{"compound": "Si", "system": "substitutional tin dopant complexed with a substitutional zinc dopant, lowest-energy configuration for each charge state", "method": "HSE06 hybrid DFT", "lowest principal value of the elastic dipole (positive if it expands the crystal) (charge -1, Fermi level at the valence band top) [eV]": 2.3, "middle principal value of the elastic dipole (positive if it expands the crystal) (charge -1, Fermi level at the valence band top) [eV]": 11.0, "highest principal value of the elastic dipole (positive if it expands the crystal) (charge -1, Fermi level at the valence band top) [eV]": 11.0}
{"compound": "4H-SiC", "space_group": "P63mc", "system": "Ga on Si's site next to interstitial H, in its lowest form at each charge", "method": "r2SCAN meta-GGA", "remark": "the pair may not be bound; not checked against measurements", "lowest principal value of the elastic dipole (positive if it expands the crystal) (charge -2, Fermi level at the valence band top) [eV]": 6.0, "middle principal value of the elastic dipole (positive if it expands the crystal) (charge -2, Fermi level at the valence band top) [eV]": 6.7, "highest principal value of the elastic dipole (positive if it expands the crystal) (charge -2, Fermi level at the valence band top) [eV]": 18.5}